DFT results

According to r2SCAN, LuMg2Ga2 [No. 139] has a highest zone-centre line's slope with pressure of 6.78 cm⁻¹ per GPa, a highest zone-centre line's Grüneisen parameter of 1.36, a highest Raman-active line's slope with pressure of 6.78 cm⁻¹ per GPa, a least Grüneisen parameter of a zone-centre line above 50 cm⁻¹ of 1.24 and a bulk modulus under hydrostatic pressure of 64 GPa. At the LDA level, EuS2 [No. 14] shows a depth of absorption at 30.4 nm by TDDFT of 32.2 nm, a depth of absorption at 58.4 nm by TDDFT of 17.2 nm, a reflectance at 30.4 nm by TDDFT of 0.75 %, a reflectance at 58.4 nm by TDDFT of 4.9 % and a depth of absorption at 30.4 nm over that at 58.4 nm of 1.9. At the linear response in r2SCAN level, ZrReTc [No. 74] shows an electron-phonon coupling λ of 1.47. According to HSE06, CaBePH [P3m1] has a volume of 13 Å³/atom. At the HSE06 level, BaBO2(OH) [No. 14] shows a calculated least direct gap of 6.48 eV. According to r2SCAN+rVV10, PtAl6 [No. 123] has a density of 5.10 g/cm³, an energy above competing phases of 96 meV/atom, a cohesive energy of 4.40 eV/atom and a states at Fermi level of 0.36 per eV per atom. At the r2SCAN level, Cs4Br3F2 [No. 2] shows a least plasma energy over polarisations of 0.01 eV, a share of sunlight that a flat surface absorbs of 77 %, a plasmonic quality −ε1/ε2 at 633 nm of 0.00, a reflectance at 633 nm of 22 % and a transmittance of daylight through a film 10 nm thick of 96 %. According to r2SCAN, Ba3AcGaSi7 [No. 187] has a volume of 25 Å³/atom. According to r2SCAN+rVV10, NaBa3SiSb [No. 31] has a net magnetic moment of 0.0 μB/atom. At the r2SCAN+rVV10 level, Tl2PbI4 [No. 65] shows a calculated band gap of 2.1 eV. At the r2SCAN+rVV10 level, TlPb3S3F [No. 156] shows a calculated band gap of 0.8 eV. According to r2SCAN, Ca2TiO4 [No. 14] has an electronic permittivity of 4.57, a lowest optical vibration at Γ of 72 cm⁻¹, a highest vibration at Γ, with the longitudinal shift of 827 cm⁻¹ and a mean frequency of the polar vibrations of 142 cm⁻¹.